DFT results

Formula & Space group & System & Method & Result \\
\hline
Ir$_{2}$AgAuSn$_{8}$ & I4/mmm & +2.25% shear strain between [001] and [100] & MACE-MPA-0 (machine-learned potential) & wavenumber of the lowest-lying optical phonon at the Brillouin zone centre (negative if imaginary) 54.15 cm-1 \\
CsNaOsO4 & I-4 & - & DFT (r2SCAN) & electron effective mass m* 4.32 m_e \\
InHgBi2P2 & Pm & - & DFT (r2SCAN) & density ρ 8.542 g/cc; mean NN distance 2.795 Å; lattice parameter along the a axis 5.580 Å; unit-cell edge length b 3.990 Å; lattice parameter c 6.944 Å; interaxial angle β in the conventional cell 90.46 ° \\
LiHfPtAl & F-43m & - & TASK & electron effective mass m* 1.43 m_e \\
FeCo$_{2}$Pb & Fm-3m & - & r2SCAN+rVV10 & formation enthalpy 0.3 eV per atom \\
Rb$_{2}$Ra$_{2}$SO$_{2}$ & C2/m & - & DFT (LDA) & volume 30 Å3/atom \\
ZrIrP & F-43m & - & MN15-L & electron effective mass m* 0.45 m_e \\
CsRbO2Cl & Cm & - & WC & calculated E$_{gap}$ 0.0 eV \\
Cu$_{2}$HgGeS$_{2}$Te$_{2}$ & Fmm2 & - & PET-OMat-S (machine-learned potential) & wavenumber of the lowest-lying optical phonon at the Brillouin zone centre (negative if imaginary) 23.19 cm-1 \\
In$_{4}$Ga$_{3}$P$_{3}$As$_{4}$ & R3m & - & Hartree-Fock & volume 26 Å3/atom \\
MnFe$_{3}$Ag$_{2}$Al$_{6}$ & I4mm & - & DFT (PBEsol) & volume 13 Å3/atom \\
In$_{3}$Al$_{2}$N$_{2}$P$_{3}$ & R3m & +2.4% uniaxial strain along [1-100] & optB86b-vdW & elastic strain energy 3.498 meV/atom; uniaxial tensile stress (negative in compression) 2.517 GPa \\